[RPBE] fluorine adatom on palladium (111) (remark: not checked against measurements; the slab's magnetism may be an artefact): atomic adsorption energy with respect to the isolated atom (negative means binding) = -2.960 eV
[optB88-vdW//rev-vdW-DF2] c-CH2CH2CH2CH2CH2CH on TiN(100) with mixed N/Ti termination (remark: the same calculation in rev-vdW-DF2 missed its lab check): formation energy w.r.t. CH4(g) + H2(g) = 4.03 eV
[HSE06 on r2SCAN geometries] amorphous indium-zinc oxide (2:1 In:Zn), O atom (neighbours Zn at 1.91 Å (which has 5 O), Zn at 1.94 Å (4 O), In at 2.15 Å (4 O); 2.87 Å from the defect) at an O vacancy (charge +1; the missing O was bonded to 3 In; nearest metals In at 1.5 Å, In at 1.9 Å, In at 3.4 Å, Zn at 3.5 Å and In at 3.5 Å) (remark: a learned potential made the glass; it may ionize in a larger cell; this form is never the stable one in HSE06): integrated s spin density within the atom's PAW sphere = 0.006 electrons, p component of the local spin magnetization in the PAW sphere = 0.057 electrons
[r2SCAN meta-GGA] a-InGaZnO4 (cooling rate 270 K/ps), O atom (bonded to 1 In, 1 Ga and 2 Zn; 3.13 Å from the defect) at an O vacancy holding one H (charge +1; as H on metal; the missing O was bonded to 1 In and 2 Zn; nearest metals Zn at 1.8 Å, In at 2.2 Å, Zn at 2.3 Å, In at 2.8 Å and Ga at 3.1 Å) (remark: such values missed their lab check; a learned potential made the glass; includes a lasting rearrangement of the glass): nuclear quadrupole coupling constant C_Q of ¹⁷O = 3.88 MHz, EFG asymmetry parameter η = 0.54
[ωB97X-D3(BJ)] transition state of the gas-phase reaction Hf(CH3O)3Cp + B(OH)(OSiH3)2 → Hf(OB(OSiH3)2)(CH3O)2Cp + CH3OH, singlet path; second reactant: a molecular model of boron's hydroxyl; surface modeled: silica: breaking Hf–O bond length = 2.16 Å, order of the breaking hafnium-oxygen bond from Mayer analysis = 0.59, breaking H–O bond length = 1.20 Å, order of the breaking hydrogen-oxygen bond from Mayer analysis = 0.45, bond-forming Hf···O distance = 2.28 Å, Mayer bond order (MBO) of the Hf–O bond being formed = 0.43
[B2GP-PLYP-D3(BJ)//ωB97X-D3(BJ)] the gas-phase dissociation BCl(PH3) → BCl + PH3 (remark: not checked against measurements; a ground state's spin is unsure; the neutral has a lower form): BDE(0 K) = 0.04 eV
[r2SCAN + harmonic transition-state theory] oxygen vacancy near the a-SiO2/a-InGaZnO4 interface (model 2), 6.6 Å into the amorphous InGaZnO4 from interface 1, total charge +1, reaction: H in the O vacancy → the vacancy + H on a nearby anion (remark: one path at one site in one model; the products have a lower arrangement; only H's modes are counted; no tunnelling; not checked against measurements): reverse-rate isotope ratio, H over D, at T = 125 °C = 5.3, reverse-rate isotope ratio, H over D, at T = 400 °C = 2.8
[HSE06 hybrid DFT] rutile SnO2 in P42/mnm, W migration by the vacancy mechanism, path: the lowest for long-range travel along one line, on Sn's site, paired with a vacancy of Sn, charge -2 (remark: not checked against measurements): diffusion energy barrier = 4.06 eV, pressure derivative of the migration barrier, dE_m/dP = 3.5 Å3, biaxial strain sensitivity of the activation energy for migration, (001) plane, tension positive = -109 meV/%, lowest (signed) strain coefficient of the migration energy among orientations, under uniaxial tension along [100] = -86 meV/%, largest (most positive) strain coefficient of the migration energy among orientations, under uniaxial tension along [100] = 41 meV/%
[r2SCAN meta-GGA] regular Si-N bond near the interface of Si3N4 on Si(001), 0.5 Å into the Si from interface 1, total charge 0, reaction: Si-N + H2O → Si-OH + H-N (remark: one path at one site in one model; the start is hardly a minimum; not checked against measurements): E_IS − E(site⁰) − E(H2O, gas) = 0.67 eV
[r2SCAN-D4//ωB97X-D3(BJ)] gas-phase dissociative electron attachment e⁻ + Mo(iPr)F5 → Mo(iPr)F4 + F⁻ (remark: not checked against measurements): thermochemical threshold at 0 K = 0.49 eV
[r2SCAN+rVV10//rev-vdW-DF2] formation of cyclo[C(CHC)CHCHCHCH]* and H* from cyclo[C(CHCH)CHCHCHCH]* on the Mo(110) facet (remark: not checked against measurements): ΔE of reaction with adsorbates at infinite separation = -0.31 eV
[HSE06 (relaxed in HSE06) + transition-state theory with r2SCAN prefactors] O-site vacancy in amorphous quaternary In–Ga–Zn–O, In:Ga:Zn = 1:2:1, model 6 (171 atoms/cell) (remark: a learned potential made the glass; not checked against measurements): activation energy of the defect's diffusivity at charge +2, 100 to 400 °C = 1.32 eV, Arrhenius pre-exponential of the diffusivity as log10(D_0 in cm²/s), q = +2, T = 100–400 °C = -1.4
[PBEsol + Boltzmann transport with a constant mean free path] TaSn2 in #70, r²SCAN geometry, a < b < c setting (remark: the same calculation in r2SCAN missed its lab check): ordinary low-field Hall coefficient R_H for B ∥ a at 295 K (negative for electrons) = -3.98 ×10⁻¹⁰ m³/C, 295 K ordinary Hall coeff. (low field, B along b, − for electrons, + for holes) = 0.144 ×10⁻¹⁰ m³/C, low-field ordinary R_H (295 K, H ∥ c) = 1.29 ×10⁻¹⁰ m³/C, orientation-averaged normal Hall coefficient at 295 K (low field, negative for n-type conduction) = -0.849 ×10⁻¹⁰ m³/C
[GGA-PBEsol] vacant Si site at the Pd-terminated (10-11) facet of Pd2Si (structure type Fe2P), bulk-truncated surface, most stable termination (remark: the same calculation in r2SCAN missed its lab check on pure metals' adatoms; a lower path may exist; a lower form of the defect may exist; the crystal distorts easily, so it may depend on the cell): migration barrier along [010] = 1.44 eV, effective diffusion barrier along [010], formation energy plus migration barrier, stoichiometric crystal at 300 °C = 1.96 eV, energy barrier to migration at right angles to [010] = 1.73 eV, activation energy for diffusion perpendicular to [010] (formation + migration), stoichiometric crystal at 300 °C = 2.25 eV
[r2SCAN+rVV10] ZB Al0.83Sc0.17N containing 8.33% gallium (cation basis), unstressed, disorder represented by a single Al36Sc8Ga4N48 quasirandom cell: cell volume per cation = 22.15 Å3
[r2SCAN+rVV10] w-AlN:In with In at 25% of cation sites, filling adjacent (0001) cation layers successively, variable-cell relaxation to zero stress, Al36In12N48 supercell: effective CN of In = 3.9, mean bond length at In sites = 2.087 Å, effective CN of Al = 4.0, mean bond length at Al sites = 1.917 Å, effective CN of N = 3.8, mean bond length at N sites = 1.947 Å